First-principles data

At the DFT (PBE) level, the (11-20) surface plane of rhombohedral ordered Cs0.5Na0.5Cl in R-3m (8.9 Å film) shows an ionization potential (IP) of 5.86 eV.
At the PET-OMat-S (machine-learned potential) level, Ta3Nb2VN6 in P-6 shows a B_0 of 286 GPa.
At the DFT (PBE) level, rhombohedral ordered Sn0.25Si0.25Ge0.5 in R3m (remark: doubtful: it includes the strain energy of another functional's geometry) shows a formation energy of 0.09 eV atom⁻¹.
At the DFT (PBEsol) level, a (11-20)-oriented slab of Y2CSe (about 7 Å thick (on the ordered crystal's own axes)) shows an electron affinity of 2.63 eV.
According to DFT (PBEsol), the (111) surface plane of antifluorite Rh2P (9.5 Å film) has an electron work function of 4.62 eV.
According to DFT (PBEsol), the (010) surface of NbVO5 in Cm (9.3 Å film) has an ionization potential (IP) of 6.65 eV.
At the DFT (PBEsol) level, a neutral N vacancy (next to 4 Ge) in Ge5SiN8 in R-3m (28-atom cell, from the pure elements) shows a formation energy E_f of 2.74 eV.
According to DFT (PBE), a neutral sulfur vacancy defect in trigonal ordered HgS0.5Se0.5 in P3m1 (36-atom cell) has a mean outward displacement of first-shell atoms from the defect site of -0.097 Å and a largest host-atom relaxation distance of 2.074 Å.
At the HSE06@PBE level, the (001) surface plane of monoclinic ordered Ge0.5Si0.5O2 in P21 (21.1 Å film) shows an electron affinity of 4.69 eV.
Measurements on AlN (P63mc) find an ionisation energy of 9.5 eV (air-exposed epitaxial film, unchanged after sputter and anneal, synchrotron ARUPS). At the HSEsol level, the (10-10) surface plane of AlN (13.6 Å film) shows an ionization potential (IP) of 6.56 eV.
At the DFT (PBE) level, a neutral aluminum vacancy defect in cubic ordered AlAs0.25P0.75 in P-43m (32-atom cell, from the pure elements) shows a formation energy E_f of 4.80 eV.
According to hybrid DFT (HSE06), the (11-20) surface plane of trigonal Si3Ge2Sn in P3m1 (8.1 Å film, hydrogen-capped) has an ionization potential (IP) of 5.02 eV.
At the DFT (PBE) level, a neutral C interstitial in IrPtSi2 in P21/m (32-atom cell, from the pure elements) shows a formation energy E_f of 3.62 eV.
According to DFT (r2SCAN), cubic AuLiGa in F-43m has a density of states within about 0.2 eV of the Fermi energy of 0.416 states/eV per atom and a Fermi velocity averaged over the Fermi surface of 9.046 10⁵ m/s.
At the DFT (PBEsol) level, Mg4SnGeO4Se4 in Cm shows an electron band mass of 0.28 m0.
According to DFT (r2SCAN), a neutral Ga vacancy (next to 4 N) in Ga2NP in P3m1 (32-atom cell) (remark: doubtful: the moment doesn't fit the electron count, so bands are partly filled on this k-mesh) has a total magnetization of the cell of 1.75 Bohr magnetons and a largest on-site spin moment of 0.487 Bohr magnetons.